Task: estimate the r²SCAN+rVV10 shifted to the HSE06 gap result for C16H22CuN4O10 [P-1].
Answer: refractive index n (λ → ∞) 1.70, optical dielectric constant 2.88, refractive index at a wavelength of 589 nm 1.73, static electronic birefringence 0.344, birefringence at 589 nm 0.376 and Vd 32

Task: estimate the r²SCAN+U result for T′-praseodymium cuprate.
Answer: principal component of the electric field gradient at the copper site -6.19 ×10²¹ V/m², EFG asymmetry (Cu) 0.00, magnitude of the Cu quadrupole coupling constant 32.9 MHz and max. NQR freq. (Cu) 16.5 MHz

Task: estimate the r²SCAN result for Ni2LaSrGe4 [Amm2].
Answer: plasma frequency ωp 4.34 eV, rms band velocity at the Fermi level 5.75 ×10⁵ m/s, ρ·λ 15.4 ×10⁻¹⁶ Ω m², minimum plasma frequency 3.09 eV, Drude plasma energy (maximum over directions) 5.07 eV and best-axis ρλ 11.1 ×10⁻¹⁶ Ω m²

Q: What does r²SCAN give for Pd7ScP2 [I4/mmm] (remark: metallic, and in good metals electrons carry most of the heat)?
A: The B/G is 3.16, the speed of sound (longitudinal) is 5.11 km/s, the transverse speed of sound is 2.41 km/s, the mean sound velocity vm is 2.72 km/s, the Debye temperature is 325 K and the minimum lattice thermal conductivity κ_min is 0.89 W/(m K).

Q: What does r²SCAN+rVV10 give for BiBa4SbN [I4mm]?
A: The mean atomic volume is 37 Å³ per atom.

Task: estimate the r²SCAN result for InZnZr3 [P2_1/m].
Answer: Re(ε) at 633 nm 2.5 and imaginary part of the relative permittivity at 633 nm 20

Task: estimate the r²SCAN+U+rVV10 result for V3As2O9 [P4bm].
Answer: largest magnetic moment from the spin density integrated over an atomic sphere 0.72 μB and stabilization energy of the best altermagnetic state over the best competing magnetic state -1.5 meV per magnetic atom

Q: What does r²SCAN+rVV10 give for CuAg4Se4 [P1]?
A: The N(EF) is 0.30 per eV per atom.